r2SCAN+rVV10 predicts that the (100) facet of orthorhombic Y₃Ni₂Si₂ (space group Immm) (film thickness 4.0 Å) has a mean density of states in a window of roughly ±0.2 eV centred on EF of 0.996 states/eV per atom.

PBEsol predicts that the (100) facet of tetragonal SrPd₂Au₄ (space group I4/mmm) (film thickness 3.5 Å) has a mean density of states in a window of roughly ±0.2 eV centred on EF of 0.814 states/eV per atom.